Simulation summary

tetragonal ZrAgSn intermetallic (space group No. 139); r2SCAN meta-GGA; ΔE_f -0.35 eV per atom
orthorhombic calcium gallium oxide (Ca2Ga2O5) (space group No. 46); HSE06 hybrid DFT; computed lowest direct bandgap 3.969 eV; median optical excitation energy 10.91 eV